Compound & Space group & Method & Remark & Formation energy per atom [eV/atom] & experiment \\
\hline
K2NaIrF6 & Fm-3m & PBEsol & - & -2.3 & - \\
Sb₄Se₃ & Pnma & HSE06+D3(BJ) & - & -0.1 & - \\
InTlBa₂Br₅Cl & P1 & PBEsol & - & -1.7 & - \\
BiPO4 & Cmcm & r2SCAN+D3(BJ) & - & -2.1 & BiPO4 (monoclinic, P21/c): formation enthalpy -1173 kJ/mol, or -2.026 eV/atom \\
cubic Laves phase Rh₂Ca & - & PBEsol & - & -0.4 & - \\
ScCuGeS₄ & I4̄ & PBEsol & - & -0.8 & - \\
Pt₂Hf₂Ca & I4/mmm & r2SCAN+SOC & - & -0.9 & - \\
CuAg & P4/nmm & HSE06 & doubtful: it includes the strain energy of another functional's geometry & 0.1 & - \\
Sc₂Te & P3̄m1 & PBEsol & - & -0.6 & - \\
Cs2CuAuBr6 & I4/mmm & r2SCAN & - & -1.2 & - \\
SnIrRuMg & F4̄3m & HSE06 & - & -0.4 & - \\
SnAlSe & P4/nmm & MACE-MPA-0 (machine-learned potential) & - & -0.1 & - \\
Ga₂BaO₄ & Ama2 & r2SCAN+D4 & - & -2.5 & - \\
In₃Ni₂Sr & P6/mmm & PBEsol & - & -0.2 & - \\
La₄SeS₃At₄ & Cm & HSE06+D3(BJ) & - & -2.2 & - \\
HfSe₂Br₂ & C2/m & PET-OMAD-S+D3(BJ) (machine-learned potential) & - & -1.2 & - \\